Calculated properties

Q: What does HSEsol give for Nb on Zr's site next to Y on Zr's site in monoclinic ZrO2 (space group P21/c) (in its lowest form at each charge) (remark: the supercell may bias an open shell's anisotropy; not checked against measurements)?
A: The slope of the formation energy with tensile biaxial strain in the (001) plane (charge +1, Fermi level at the valence band top) is -32 meV/% and the slope of the formation energy with tensile strain under uniaxial stress along [100] (charge +1, Fermi level at the valence band top) is 9 meV/%.

Task: estimate the GGA-PBEsol result for interfacial Y in the coincidence cell of Cu(111) on Ta-terminated trigonal Ta2N(0001) (one solute per 0.72 nm² of interface, lattice-matched at 13:9 surface cells with a 13.9° twist, mismatch strain of -1.2% and -1.2% taken up by Ta2N) (remark: the same calculation in r2SCAN missed its lab check; an idealized interface, with no sites tried inside the Ta2N; the conductor would break within itself first).
Answer: Rice-Wang change in the work of separation per solute atom (negative if embrittling) (solute on the Ta2N fracture surface) -1.09 eV